Calculated properties

At the WC level, the (001) surface of ScAu2 in I4/mmm (4.4 Å film) shows a work function φ of 4.3 eV.
According to DFT (PBE), Ni2ScLuSb2 in R3m has a theoretical largest eigenvalue gap in the neighborhood of the Fermi level of 0.260 eV and a theoretical HOMO-LUMO gap of 0.260 eV.
At the MACE-MPA-0 (machine-learned potential) level, substitutional Sc on the Y site (Sc_Y) in YNaF4 in R-3m (1 out of 4) shows a ΔE_sub of 0.9 eV.
At the DFT (PBEsol) level, a (11-20) film of TaNbC (about 9 Å thick, with W for the outermost Ta) shows a work function φ of 3.8 eV.
According to r2SCAN meta-GGA, a neutral C-site vacancy (V_C) in Ti2CN in R-3m (supercell size: 28 atoms) has a density of electronic states g(E) within roughly 0.4 eV on either side of the Fermi level of 0.319 states/eV per atom.
At the DFT (PBE) level, the (010) facet of SiO2 in Cc (13.2 Å thick) shows a conduction band minimum below the vacuum level of 4.9 eV. As measured, SiO2 (phase not stated) has an electron affinity of 0.9 eV.
At the r²SCAN+D4 level, the (001) surface of rock-salt LaSb in Fm-3m (13.1 Å film) shows a work function φ of 3.9 eV.
At the revPBE level, a nanosheet of BiSb3Te2Se4 (remark: doubtful: it includes the strain energy of another functional's geometry) shows a mixing enthalpy ΔH_mix with respect to BiSb3Te6 and BiSb3Se6 in the same 2D structure of 14.96 meV atom⁻¹.
According to PET-OMat-S+D3(BJ) (machine-learned potential), ordered CsCaBr2.5Cl0.5 in I4/mmm (remark: doubtful: the cell and its end members may not have kept one structure) has an enthalpy of mixing ΔH_mix from the Pm-3m end members CsCaBr3 and CsCaCl3 of 1.246 meV atom⁻¹.
At the SevenNet-l3i5 (machine-learned potential) level, the (010) facet of Al3Ir in C2/m (8.7 Å thick) shows a surface energy per unit area of 1.4 J m-2.
According to DFT (PBE), substitutional Cd on the Ga site (Cd_Ga) (site 2 of 3) in ordered In0.5Ga1.5O3 in R3 (1 out of 12) (remark: doubtful: a missing or small moment may come from starting with too little spin, or none) has a total magnetization of the cell of 0.000 μ_B and a highest spin magnetic moment among all atomic sites of 0.000 μ_B.
At the DFT (PBE) level, the (100) facet of Bi3Ga2In in I-4m2 (9.3 Å thick) shows a valence band maximum below the vacuum level of 4.1 eV.
At the DFT (PBE) level, the (100) facet of GeTiO4 in Cmmm (9.7 Å thick) shows a surface energy per unit area of 0.6 J m-2.
According to DFT (PBE), the (0001) facet of beta-Si3N4 (7.3 Å thick) (remark: doubtful: it includes the strain energy of another functional's geometry) has a surface energy per unit area of 2.7 J m-2. When Si3N4 (phase not stated) is measured, the mean surface energy is 1.8 J/m² (clean powder surface).
According to revTPSS, alpha-SnCsI3 (remark: doubtful: it includes the strain energy of another functional's geometry) has an E_form of -1.1 eV per atom.
According to DFT (PBEsol), the (010) facet of HfAgRbTe3 in P21/m (4.2 Å thick) has a surface energy per unit area of 0.3 J m-2.
According to DFT (PBE), a nanosheet of SbAs3P3I3 (remark: doubtful: the cell and its end members may not have kept one structure) has a mixing enthalpy ΔH_mix with respect to As4P3I3 and Sb4P3I3 in the same 2D structure of 13.27 meV atom⁻¹.
At the SevenNet-0 (machine-learned potential) level, the (100) facet of IrTiO4 in Cmmm (9.6 Å thick) shows a surface energy per unit area of 0.7 J m-2.
At the r2SCAN meta-GGA level, a neutral N interstitial in ZrSi5N8 in I-4 (28-atom cell) shows a total magnetization of the cell of 1 μ_B and a highest spin magnetic moment among all atomic sites of 0.312 μ_B.
According to DFT (PBE), the (11-20) facet of AlBN2 in P3m1 (7.1 Å thick) has a valence band maximum below the vacuum level of 5.0 eV.
According to DFT (PBEsol), a neutral Ba-site vacancy (V_Ba) (6-fold site) in Mn2Ba3O8 in R-3m (26-atom cell, μi = μi(pure element)) (remark: doubtful: two programs disagree under PBEsol) has an energy of formation of 6.8 eV.
According to DFT (PBEsol), the (100) facet of NbTi3 in I4/mmm (7.8 Å thick) has a ⟨dNN⟩ of 2.683 Å, a film thickness measured between the outermost atomic centers of 5.707 Å and a minimum interatomic distance of 2.639 Å.
According to PET-MAD-S 1.6 (machine-learned potential), GeSc2SeTe3 in Imm2 has an E_form of -1.0 eV per atom.
At the SevenNet-0 (machine-learned potential) level, a neutral Al-on-P antisite defect (Al_P) in Al2GaPAs2 in P3m1 (24-atom cell, μi = μi(pure element)) shows an energy of formation of 2.5 eV.
According to DFT (PBE), AgAuTa6 in Pm-3 (remark: doubtful) has a density of electronic states g(E) within roughly 0.4 eV on either side of the Fermi level of 1.085 states/eV per atom.
According to PBE+D3(BJ), a nanosheet of ordered MoS0.5Se1.5 in P21/m (2 layers thick) has an energy of cleavage of 0.5 J m-2.
At the r2SCAN meta-GGA level, substitutional C on the N site (C_N) in MgCa3LiB3N6 in R-3m (1 out of 12) shows a total magnetization of the cell of 1 μ_B and a highest spin magnetic moment among all atomic sites of 0.196 μ_B.
At the PBE+D3(BJ) level, a nanosheet of Sc5Cl8 in C2/m (2 layers thick) shows a density of electronic states g(E) within roughly 0.2 eV on either side of the Fermi level of 0.427 states/eV per atom.
According to DFT-LDA, AlGa3As4 in Cm has a mean atomic volume of 22 A^3/atom.
According to r2SCAN meta-GGA, substitutional P on the Si site (P_Si) (site 2 of 7) in SnGe4Si7 in Cm (with 3.57% phosphorus) has a lattice parameter a of 20.52 Å, a b of 3.956 Å, a lattice parameter c of 6.893 Å, an average distance from the dopant site to its 4 nearest neighbors of 2.389 Å and a ΔV/V (per-atom volumes) of -0.224 %.
At the DFT (PBE) level, the (100) facet of ordered TiNiGe0.5Si0.5 in Pmn21 (3.7 Å thick) shows a surface energy per unit area of 2.0 J m-2.
According to DFT (PBEsol), substitutional P on the Ge site (P_Ge) (site 1 of 2) in Si3CGe2 in P3m1 (1 out of 8) has a lattice parameter a of 3.614 Å, a lattice parameter c of 9.005 Å, an average distance from the dopant site to its 4 nearest neighbors of 2.287 Å and a ΔV/V (per-atom volumes) of -1.718 %.